First-principles data

C6 Si5 Zr1 (space group P3m1, No. 156), in the unit cell of TiSi5C6 by HSE03 => calculated energy band gap 1.52 eV
Al2 Ga1 In3 Sb6 (space group Cm, No. 8), +1.6% equibiaxial strain in (100), other strain components zero by DFT-PBEsol => calculated energy band gap 0.00 eV
Ca1 Mg1 O1 S1 (space group Pmmm, No. 47) by SCAN => calculated energy band gap 0.90 eV
strontiofluorite (SrF2), (001)-plane biaxial strain: -1.5% by PBE0 => calculated energy band gap 9.86 eV
hexagonal InGaO3 (space group P63/mmc), +1.5% uniaxial strain along [0001], other dimensions held by DFT-PBE => calculated energy band gap 1.14 eV; vs experiment: unstrained InGaO3 (β-Ga2O3 type, C2/m): band gap = 3.3 eV (approximate)
Al2 In1 N6 Sc3 (space group P4mm, No. 99), (001)-plane biaxial strain: +0.8% by rSCAN => calculated energy band gap 0.86 eV
SnGeTe2 (space group Pmn21), at 4 GPa by r2SCAN+rVV10 => calculated energy band gap 0.00 eV
C1 Nb2 O1 (space group R-3m, No. 166), under uniaxial strain of +2% in the [1-100] direction by rSCAN => calculated energy band gap 0.00 eV
Al2PSb (space group P3m1) by DFT-HSE06 => calculated energy band gap 0.86 eV
Ba2 O6 Sn1 Ti1 (space group P4/mmm, No. 123) by DFT-PBE => calculated energy band gap 1.85 eV
ordered Sn0.5Ge0.5O2 (space group Cmmm, No. 65), under uniaxial strain of +1% in the [100] direction by HSE06@PBE => calculated energy band gap 2.28 eV
Hf1 O9 Pb1 Si3 (space group P-6c2, No. 188) by DFT-r2SCAN => calculated energy band gap 4.09 eV